{"compound": "Sn2Si5C", "space_group": "I-4", "system": "+2.4% biaxial strain in the (001) plane", "method": "MS2", "calculated direct band gap [eV]": 0.546}
{"compound": "Ba2AuN", "space_group": "R-3m", "method": "r2SCAN", "VRH shear modulus G [GPa]": 17.83, "E_Hill [GPa]": 46.63, "C11 [GPa]": 58.19, "C12 [GPa]": 29.88, "C13 [GPa]": 27.88}
{"compound": "BaTl2Se2O8", "space_group": "R-3m", "system": "+5.4% shear strain between [0001] and [11-20]", "method": "PBEsol", "strain energy [meV atom⁻¹]": 1.843, "shear stress τ [GPa]": 0.640}
{"compound": "K2TaBr6", "space_group": "Fm-3m", "method": "PBEsol", "electronic DOS in a window of about ±0.2 eV centered on the Fermi energy [states/eV per atom]": 0.855}
{"compound": "MnCdAl2", "space_group": "I4/mmm", "method": "LDA", "remark": "not the ground state", "bulk modulus K [GPa]": 129}
{"compound": "IrInS4", "space_group": "P2/m", "method": "PBEsol", "remark": "without LO-TO splitting", "highest optical phonon frequency at Γ [1/cm]": 440}
{"compound": "PtTeSe", "space_group": "P-3m1", "method": "r2SCAN+rVV10", "electronic DOS in a window of about ±0.4 eV centered on the Fermi energy [states/eV per atom]": 0.318}
{"compound": "SrCa3MgIn3", "space_group": "R3m", "system": "R3m order with 50% unlike pairs", "method": "WC", "electronic DOS in a window of about ±0.4 eV centered on the Fermi energy [states/eV per atom]": 0.533}
{"compound": "W3Ir2Ni", "space_group": "P4/mmm", "method": "MS-B86bl", "heat of formation [eV atom⁻¹]": -0.15}
{"compound": "Rb2SrF2I2", "space_group": "I4/mmm", "method": "PBEsol", "reciprocal of the direction-averaged inverse hole effective mass [m_0]": 1.008, "VRH shear modulus G [GPa]": 11.75, "E_Hill [GPa]": 29.22, "C11 [GPa]": 51.86, "C12 [GPa]": 21.24}
{"compound": "NiSiS2Se", "space_group": "C2/m", "method": "rev-vdW-DF2", "Ni-site bond length averaged over the 4 nearest neighbours [Å]": 2.265}
{"compound": "CaBiO3", "space_group": "R-3", "method": "SevenNet-l3i5+D3(BJ) (machine-learned potential)", "heat of formation [eV atom⁻¹]": -1.92}